We ran r²SCAN on Co3Pd3Pt2 [Cmmm, orthorhombic] and found that its plasma frequency ω_p is 5.69 eV, its v_F,rms is 5.67 ×10⁵ m/s, its ρ·λ is 10.5 ×10⁻¹⁶ Ω m², its ħω_p,min is 5.32 eV, its maximum Drude plasma frequency is 6.02 eV and its figure of merit ρλ along the optimal transport axis is 9.24 ×10⁻¹⁶ Ω m². When NaLi2LaCl6 [R3, rhombohedral] is calculated with r2SCAN with spin–orbit coupling, the electronic band gap at the r2SCAN+SOC level is 4.87 eV. When SrLa2Pt9 [R-3m] is calculated with r²SCAN, the stiffness matrix element C11 is 241 GPa, the stiffness matrix element C12 is 130 GPa, the stiffness matrix element C13 is 116 GPa, the stiffness matrix element C33 is 262 GPa, the stiffness matrix element C44 is 48.6 GPa and the stiffness matrix element C14 is 13.2 GPa. We ran r²SCAN on La3Ni2Rh7 [R-3m, rhombohedral] and found that its average Bader volume of La is 19.6 Å3, its average Bader volume of Ni is 12.3 Å3 and its average Bader volume of Rh is 17.9 Å3. We ran HSE06 on AgPd2F6 [C2/m, monoclinic] and found that its calculated E_gap is 1.45 eV. We ran r²SCAN on Ti2Fe2Co2GaAl [P-4m2, tetragonal] and found that its bulk modulus B_0 is 210 GPa. When La2Pd5Cu2Ag [P4/mbm] is calculated with r²SCAN, the N_5d(E_F) of La in states/(eV·La atom) is 0.47, the N_4f(E_F) of La in states/(eV·La atom) is 0.066, the N_4d(E_F) of Pd in states/(eV·Pd atom) is 0.10, the N_3d(E_F) of Cu in states/(eV·Cu atom) is 0.035 and the N_4d(E_F) of Ag in states/(eV·Ag atom) is 0.018. When MnPd5Zn4 [P4/mmm, tetragonal] is calculated with r²SCAN, the density of states at the Fermi level is 0.23 per eV per atom. When PrHIBr [P-3m1, trigonal] is calculated with r2SCAN+rVV10, the closest Pr–H contact distance is 2.36 Å, the closest Pr–Br contact distance is 3.04 Å and the closest H–I contact distance is 3.21 Å. We ran r²SCAN on Sr2CuH6 [I4/mmm] and found that its abs. cross section per particle volume (small sphere in water, 400–700 nm) is 9.9 μm²/μm³ and its abs. cross section per particle volume (small sphere in water, 700–1350 nm) is 31 μm²/μm³. We ran r2SCAN+U on YNiPuO6 [P-31c] and found that its formation energy relative to the convex hull is 70 meV/atom, its density ρ is 6.92 g/cm3 and its formation energy with SOC is -2.691 eV/atom. We ran HSE06 on NaCo2TeO6 [R3, rhombohedral] and found that its calculated E_gap is 3.93 eV. When Li2CeYSe4 [P2/m, monoclinic] is calculated with r²SCAN, the hole eff. mass (b direction) is 19 m0. We ran r²SCAN on Mg2ZnGa3 [Cm, monoclinic] and found that its Zn 3d electron count per atom (filled states) is 10, its occupied Zn 3d band centre relative to E_F is -7.74 eV, its Ga 4s electron count per atom (filled states) is 1.3, its occupied Ga 4s band centre relative to E_F is -6.83 eV, its Ga 4p electron count per atom (filled states) is 3.0 and its occupied Ga 4p band centre relative to E_F is -3.37 eV. We ran r2SCAN+U shifted to the HSE06 gap on WO(PO4) [C2/c, monoclinic] and found that its calculated optical absorption onset relative to E_g is 0.33 eV, its direct optical absorption onset E_onset at 10 μm⁻¹ is 3.44 eV, its direct optical absorption coefficient α at λ = 589 nm is 2.0 per μm and its ideal solar cell efficiency η (thickness L = 0.5 μm, direct absorption) is 18.9 %. When Li3GaF6 [C2/c, monoclinic] is calculated with r2SCAN shifted to the HSE06 gap, the direct optical absorption onset E_onset at 1 μm⁻¹ is 9.36 eV, the calculated optical absorption onset relative to E_g is 0.23 eV, the direct optical absorption onset E_onset at 10 μm⁻¹ is 9.78 eV, the direct optical absorption coefficient α at λ = 589 nm is 0.00 per μm and the ideal solar cell efficiency η (thickness L = 0.5 μm, direct absorption) is 0.0 %.